Simulation summary

DFT-r2SCAN run on AuIr3LaB [P6/mmm] finished: dNN(Ir–B) = 2.17 angstrom, dNN(Ir–Au) = 2.78 angstrom, dNN(La–Ir) = 3.13 angstrom, dNN(La–Au) = 3.18 angstrom
DFT-r2SCAN run on Ir3Rh3Ca2B4 [P2/m] finished: dNN(Ir–B) = 2.17 angstrom, dNN(Rh–B) = 2.17 angstrom, distance between nearest calcium atoms = 2.92 angstrom
DFT-r2SCAN run on Ni4CaBaGe2 [P-6m2] finished: dNN(Ni–Ge) = 2.38 angstrom, dNN(Ca–Ni) = 2.79 angstrom, dNN(Ba–Ni) = 3.14 angstrom
r²SCAN+rVV10 run on NbOBr3 [P-421m] finished: dNN(Nb–O) = 1.79 angstrom, dNN(Nb–Br) = 2.44 angstrom
DFT-r2SCAN run on Ga2PdMgLa [Imm2] finished: dNN(Pd–Ga) = 2.51 angstrom, dNN(Mg–Pd) = 2.60 angstrom, dNN(La–Ga) = 3.26 angstrom
DFT-r2SCAN run on kappa-phase CoMo4Zr9 finished: dNN(Zr–Co) = 2.57 angstrom, distance between nearest molybdenum atoms = 2.68 angstrom, dNN(Zr–Mo) = 2.94 angstrom
DFT-r2SCAN run on Y2CoNi3Si4 [P-4m2] finished: dNN(Ni–Si) = 2.30 angstrom, dNN(Co–Si) = 2.31 angstrom, dNN(Y–Si) = 3.01 angstrom
r²SCAN+rVV10 run on C8H8Ag2N6O7S [Cc] finished: dNN(O–H) = 0.97 angstrom, dNN(C–H) = 1.08 angstrom, dNN(O–N) = 1.24 angstrom, dNN(C–N) = 1.33 angstrom, dNN(C–S) = 1.76 angstrom, dNN(Ag–N) = 2.18 angstrom